Simulation summary

According to r²SCAN, Ga on Sb's site next to a vacancy of Sb in zinc-blende GaSb in F-43m (remark: Ga_Sb–v_Sb(-3) can rearrange into a lower defect; the host may rearrange around Ga_Sb–v_Sb(-3); Ga_Sb–v_Sb can rearrange into a lower defect) has a metastable trap level Et − Ev (-2/-3) of 0.33 eV.
According to r2SCAN+rVV10, AsOF (010) in Cc, No. 9 (terminated by AsF over O) has a surface energy γ of 0.15 J/m2.
At the r2SCAN with HSE06 band edges level, a lithium dopant on a zinc site in BaZn2Si2O7 in Cmcm, No. 63 (remark: further charges may be stable) shows a ZPL of the conduction-band-to-defect transition (initial charge state 0) of 3.82 eV, an E_rel (e⁻ capture at q = 0) of 1.30 eV, a mean energy of the phonons coupled to electron capture by a center of charge 0 of 74 meV, a lower bound to the Huang-Rhys S factor for electron capture at a centre in charge state 0 of 17.6, a classical energy barrier to non-radiative electron capture by the defect in charge state 0 of 1.22 eV and an emission maximum assuming radiative electron capture by a center of charge 0 of 2.52 eV.
At the r²SCAN level, the (001) surface of CaAgPO4 in Cmcm (ending in half a plane of Ca over O) shows a surface energy γ of 0.85 J/m2.
According to r2SCAN with HSE06 band edges, Cd on K's site in K3Cd2SbO6 in C2/m (site 2a at 0 0 0, in the growth that favours it most) (remark: further charges may be stable) has a formation energy ΔEf with the Fermi level at the center of the bandgap of -0.20 eV.
According to r2SCAN+rVV10, RbVP2S7 (001) in C2, No. 5 (terminated by half a layer of Rb over S) has a directionally averaged tensile surface stress of -0.1 N/m.
At the DD-RSH-CAM level, Sn on Nb's site in ferroelectric LiNbO3 in R3c (remark: further charges may be stable) shows a FWHM at room temperature of the luminescence from electron capture by a centre of charge 0 of 0.79 eV.
At the DD-RSH-CAM level, a lithium dopant on a zinc site in MgCd2ZnSe4 in I-4, No. 82 shows a trap level Et − Ev (+1/-1) of 0.65 eV and a trap depth Ec − Et (+1/-1) of 2.20 eV.
According to r²SCAN, the (100) surface of rock-salt TaC in Fm-3m (ending in TaC over TaC) has a change in distance of the outermost Ta atoms from the slab midplane on relaxation of -0.15 Å and a change in distance of the outermost C atoms from the slab midplane on relaxation of 0.05 Å.
At the r²SCAN level, BaCaSn (001) in Pnma, No. 62 (terminated by Ba over Sn) shows a change in distance of the outermost Ba atoms from the slab midplane on relaxation of 0.01 Å.
According to HSE06, the (112) surface of CoCrO4 in Cmcm (ending in O over O, from the bulk band edges) has an ionization potential of 8.14 eV.
According to r²SCAN, Mg3SeS2 (103) in Immm, No. 71 (terminated by Mg3SeS2 over Mg3SeS2) has a change in distance of the outermost Mg atoms from the slab midplane on relaxation of -0.13 Å, a change in distance of the outermost S atoms from the slab midplane on relaxation of 0.02 Å and a change in distance of the outermost Se atoms from the slab midplane on relaxation of 0.20 Å.